Calculated properties

| Formula | Space group | System | Method | Remark | Result | expt. |
|---|---|---|---|---|---|---|
| low-density amorphous InGaZnO<sub>4</sub> (mass density 5.24 g/cm³) containing an H_i defect | - | simulation cell of 168 atoms, sample ID 2 | HSE06 + transition-state theory with r2SCAN prefactors | a learned potential made the glass; the activation energy is too high, to judge by measurements | activation energy of the defect's diffusivity (charge +1, 100 to 400 °C) 0.99 eV; log10 of the diffusivity's Arrhenius prefactor in cm²/s (charge +1, 100 to 400 °C) -2.6 | - |
| a free-standing (100) film of 8 cation layers cut from tetragonal (P42/nmc) Hf0.5Zr0.5O2 | - | indexed on a 3.6 × 3.6 × 5.2 Å cell, Hf and Zr in alternate planes, at -1.5% biaxial strain, bare | r2SCAN+rVV10 | not checked against measurements; the film left that phase as it relaxed, and what it became depends on the search | mean cation Bader charge in cation layer 1 (counted from the surface, mean of both faces) 2.61 e; mean cation Bader charge in cation layer 2 (counted from the surface, mean of both faces) 2.64 e; mean cation Bader charge in cation layer 3 (counted from the surface, mean of both faces) 2.65 e; mean cation Bader charge in cation layer 4 (counted from the surface, mean of both faces) 2.66 e | - |
| clean W(110) | - | reaction Hf(MeCp)2Me(OMe) → Hf(MeCp)2(OMe)* + Me* (Hf(MeCp)2Me(OMe) = methoxo(methyl)bis(methylcyclopentadienyl)hafnium) at a full inhibitor layer of butylphosphonic acid (bound by BuPO3H2 → PC4H10O3* + ½ H2; 5.4 per nm²), less one molecule per cell,, surface cell area 1.48 nm², p = 10 Pa | transition-state theory on optB88-vdW//r2SCAN+rVV10 | not checked against measurements; from a constrained structure, not a true saddle; the inhibitors move aside, over an unknown barrier; the reference layer relaxed to a lower form; with estimated vibrations | log10 of the rate constant of the reaction from the adsorbed state in s⁻¹ (250 °C) -52.3 | - |
| Os<sub>2</sub>B<sub>3</sub> | P6<sub>3</sub>/mmc, hexagonal | - | DFT-r2SCAN | - | lattice constant a 2.929 Å; lattice constant c 12.868 Å | a = 2.91, c = 12.91 Å (hexagonal) |
| monoclinic Ga<sub>2</sub>O<sub>3</sub> | - | Co<sub>i</sub> defect, under the most favourable growth conditions for the dopant, Δμ_Co = 0 eV relative to the elemental phase | r2SCAN with HSE06 band edges | a lower state may be missing; the defect may not keep this charge in a larger cell; an unsure finite-size correction; not checked against measurements | formation energy with Fermi level at valence band top (charge +5) -4.19 eV | - |
| hydroxylated monoclinic HfO<sub>2</sub>(-111) surface (2.3 terminal OH/nm², 2.3 bridging OH/nm²) | - | O atom (bonded to C and Si, and to Hf of the surface) of intact adsorbed (3-aminopropyl)triethoxysilane, surface coverage 0.76 nm⁻² | PBEsol ΔSCF on r2SCAN+rVV10 geometries | its lab check passed, but had no case like this; partly dissociated, with a bond stretched by over 18%; a bond of the surface opens | core-level O 1s binding energy (from the vacuum level of the adsorbate-free surface, calibrated to one measured line) 536.48 eV; core-level O 1s binding-energy shift (relative to the substrate's own line) 1.13 eV | - |
| oxygen vacancy near the a-Al<sub>2</sub>O<sub>3</sub>/a-InGaZnO<sub>4</sub> interface | - | layer: amorphous Al<sub>2</sub>O<sub>3</sub>, distance from interface 2: 4.2 Å, bonded atoms: 3 Al | HISS | one site in one model; one charge is only metastable; not converged with the cell's size; a lower structure may be missing; the same calculation in HSE06 missed its lab check | transition level above valence band of amorphous InGaZnO4 (+2/+1) 6.15 eV; transition level above valence band of amorphous InGaZnO4 (+2/0) 5.41 eV | - |
| Y adatom on free-standing 1L 1H-MoS<sub>2</sub> with one top-face S atom exchanged for O | - | binding site reached from above, in-plane periodic sheet, 81 atoms per cell excluding the adatom | r2SCAN+rVV10 | - | highest filled level relative to the vacuum (on the atom's side) -3.99 eV; lowest empty level relative to the vacuum (on the atom's side) -3.72 eV | - |
| Si-I | - | Tc<sub>i</sub> defect, N↑ − N↓ equivalent to 0 μB at q = +1 and 1 μB at q = 0 | DFT-r2SCAN | - | mass-weighted displacement ΔQ between the charge states (+1/0) 0.39 amu^½ Å; largest displacement of an atom between the charge states (+1/0) 0.01 Å | - |
| zinc-blende InAs | - | Ag<sub>In</sub> defect, chemical potentials referenced to the elemental phases | rev-vdW-DF2 with HSE06 band edges | not checked against measurements | formation energy with Fermi level in mid gap 2.27 eV; most stable charge with Fermi level in mid gap -1 e | - |
| gaseous InHMe⁻ | - | singlet, anion of: hydrido(methyl)indium | ωB97X-D3(BJ) | - | zero-point energy 1.020 eV; lowest harmonic wavenumber 116 cm-1; highest harmonic wavenumber 3087 cm-1 | - |
| amorphous SiO<sub>2</sub> with 4.1×10¹⁴ OH/cm² | - | reaction [C4H10O2Si]H* + MoO2Cl2 → [C4H10O2Si]MoO2Cl* + HCl at a full inhibitor layer of butyltrihydroxysilane (bound by Si(nBu)(OH)3 + H* → SiC4H11O2* + H2O; 2.8 per nm²), less one molecule per cell,, A = 1.45 nm² per cell | r2SCAN+rVV10 | an unconfirmed saddle; one patch of a glass that a learned potential made; the slab has a lower form | Bader charge of the reacting O atom at the transition state -1.40 e; Bader charge of the reacting H atom at the transition state 0.51 e; Bader charge of the reacting Mo atom at the transition state 2.62 e; Bader charge of the reacting Cl atom at the transition state -0.55 e | - |
| amorphous Si<sub>3</sub>N<sub>4</sub> with 4.3 NH<sub>2</sub> and 4.3 NH per 100 Å² of surface | - | dicarbonyl(cyclopentadienyl)(ethyl)ruthenium adsorbed on a full inhibitor layer of acetic acid (bound by AcOH + NH2* → C2H3O2* + NH3; 4.3 per nm²), less one molecule per cell,, surface cell area 1.16 nm², p = 10 Pa | transition-state theory on optB88-vdW//r2SCAN+rVV10 | not checked against measurements; one patch of a glass that a learned potential made; the slab has a lower form; with estimated vibrations | log10 of the equilibrium fractional coverage by the intact molecule, ignoring reactions (250 °C) -5.0 | - |
| NaCl-type AlN with 4.17% Ca and 4.17% Si substitution on the cation sublattice | - | fully relaxed, single Al<sub>44</sub>Ca<sub>2</sub>Si<sub>2</sub>N<sub>48</sub> SQS | r2SCAN+rVV10 | - | effective coordination number of N 5.8; mean bond length of N 2.024 Å | - |
| tetragonal polymorph of ZrO<sub>2</sub> (P42/nmc) with 3.12% of its cation sites taken by Sc and 3.12% by V | - | fully relaxed, single Zr<sub>30</sub>ScVO<sub>64</sub> SQS | r2SCAN+rVV10 | not checked against measurements | shortest edge of the pseudocubic cell 5.079 Å; middle edge of the pseudocubic cell 5.081 Å; longest edge of the pseudocubic cell 5.191 Å | - |
| clean Pt(111) | - | one impact of a neutral 6.8 eV Xe atom, incident at 30° from the normal, on a line that passes 0.61 Å from Pt at the top and 0.42 Å from Pt 2.3 Å below the top, slab at 0 K, depths below the host's highest atom, negative above it | r2SCAN molecular dynamics | one trajectory, not a mean | kinetic energy of the slab (at 118.7 fs) 1.72 eV; kinetic energy of the slab (at 160.2 fs) 2.14 eV; kinetic energy of the slab (at 196.2 fs) 1.90 eV; kinetic energy of the slab (at 232.2 fs) 1.37 eV; kinetic energy of the slab (at 268.2 fs) 1.38 eV; kinetic energy of the slab (at 304.2 fs) 1.70 eV | - |